DFT results

Compound, Case, Functional, Remark, Result
amorphous SiO2 with 4.1 OH groups/nm², "C atom (in C7H18NSi, which has no bond to the surface; bonded to 2 H and 2 C; one of 2 alike) of reacted trimethyl(pyrrolidino)silane (turned into C7H18NSi (with H from the slab, with no bond to the surface)), coverage 0.69 per nm²", r²SCAN+rVV10, "one small patch, and a learned potential made the glass; the surface is metastable, as it has a lower form; other products may be lower", bond distance R(C–H) 1.09 Å; C-C bond length (min) 1.52 Å; longest C-C bond distance 1.53 Å; z coordinate relative to the highest non-hydrogen atom of the slab without adsorbate -0.6 Å
"Mo(110)-(2×1)-O (θ = 1/2, 3-fold hollow sites)", "C atom (in C6H16NSi; bonded to H, N and 2 C; one of 2 alike) of reacted SiH3(NiPr2) (split into C6H16NSi (on O) and H (on Mo)), coverage 0.89 per nm²", r²SCAN+rVV10, other products may be lower, bond distance R(C–H) 1.09 Å; bond distance R(C–N) 1.48 Å; C-C bond length (min) 1.52 Å; longest C-C bond distance 1.53 Å; z coordinate relative to the highest non-hydrogen atom of the slab without adsorbate 3.0 Å
β-Si3N4(0001) with 6.0 NH2 and 6.0 NH per nm², "C atom (in C7H9Ru; bonded to H, 2 C and Ru; one of 4 alike) of the adsorbed product of the step N-H* + Ru(EtCp)2 → N-Ru(EtCp)* + EtCpH, coverage 0.67 per nm²", r²SCAN+rVV10, the product may have lower forms, bond distance R(C–H) 1.08 Å; C-C bond length (min) 1.42 Å; longest C-C bond distance 1.45 Å; bond distance R(C–Ru) 2.17 Å; z coordinate relative to the highest non-hydrogen atom of the slab without adsorbate 2.9 Å
"OH/H-terminated Si(100)-(2×1) (one of each per dimer, all OH on the same side of the dimer row)", "C atom (in a molecule with no bond to the surface; bonded to H and 2 C; one of 5 alike) of intact adsorbed aniline, coverage 0.85 per nm²", r²SCAN+rVV10, -, bond distance R(C–H) 1.09 Å; interatomic distance between bonded C atoms 1.39 Å; z coordinate relative to the highest non-hydrogen atom of the slab without adsorbate 3.2 Å